DFT results

intermetallic PtNiAl2 (1 0 0) (I4/mmm), 8.3 Å thick film
functional: r2SCAN
E_vac − EF: 4.8 eV

intermetallic NiAl3 (0 1 0) (C2/m), 5.6 Å thick film
functional: WC
E_vac − EF: 4.1 eV

titanium tantalum silicide (TiTaSi4) (F222), (1 1 0) slab, 6.2 Å thick film
functional: LDA
E_vac − EF: 4.2 eV

yttrium iridium silicide (YIr2Si2) (I4/mmm), (1 0 0) slab, 8.0 Å thick film
functional: LDA
E_vac − EF: 4.7 eV

intermetallic PdNi (10-10) (R-3m), 5.4 Å thick film
functional: PBEsol
E_vac − EF: 4.9 eV

Zr2Te3Se, 2D sheet
functional: PBEsol
E_vac − EF: 4.9 eV

intermetallic LiAl, slab cut parallel to the (110) plane, ~11 Å thick, outermost Li replaced by Ag
functional: r2SCAN
E_vac − EF: 4.5 eV

BiSbTa2Se8, 2D sheet
functional: PBE
E_vac − EF: 5.5 eV

Sn2Ge2S4TeSe3, 2D sheet
functional: PBEsol
remark: doubtful
E_vac − EF: 5.5 eV

platinum germanide (Pt3Ge2) (Cmcm), (1 0 0) slab, 7.1 Å thick film
functional: optB88-vdW
E_vac − EF: 5.1 eV

TaSiAs (1 0 0) (P4/nmm), 3.5 Å thick film
functional: PBEsol
E_vac − EF: 4.8 eV

TaNbC2 (P-6m2), (11-20) surface, 4.5 Å film
functional: PBE
E_vac − EF: 4.0 eV

intermetallic FeCo2Pt (0 1 0) (C2/m), 7.7 Å thick film
functional: r2SCAN
E_vac − EF: 4.4 eV

Al2NP (R-3m), (11-20) surface, 9.4 Å film
functional: PBE+D3(BJ)
remark: doubtful
E_vac − EF: 4.5 eV

tantalum niobium nitride (TaNb3N4) (P-6m2), (11-20) slab, 7.4 Å thick film
functional: PBE
E_vac − EF: 3.7 eV

C40 TaSi2 (0001), 6.6 Å thick film
functional: vdW-DF-cx
E_vac − EF: 4.3 eV
observed: TaSi2 (P6222): work function 4.71 eV (298 K)

Ta2MoCo (Fm-3m), (110) surface, 4.5 Å film
functional: LDA
E_vac − EF: 4.3 eV

HfTiSi4 (Amm2), (010) surface, 5.4 Å film
functional: BLYP
E_vac − EF: 3.9 eV

L21 MnAu2Al (1 1 0), 9.0 Å thick film
functional: LDA
E_vac − EF: 4.9 eV

intermetallic W2Mo3 (1 0 0) (C2/m), 7.0 Å thick film
functional: PBE
E_vac − EF: 4.1 eV

TiGeSi (0 0 1) (C2/c), 4.4 Å thick film
functional: PBE
E_vac − EF: 3.9 eV

VNbO4 (Imm2), (100) surface, 6.0 Å film
functional: PBEsol
E_vac − EF: 4.3 eV

NiAs-type TiS (10-10), 5.6 Å thick film
functional: PBE
E_vac − EF: 3.8 eV

bismuth selenide (Bi2Se) (P-3m1), (10-10) slab, 3.6 Å thick film
functional: r2SCAN+D3(BJ)-ATM
remark: doubtful
E_vac − EF: 4.3 eV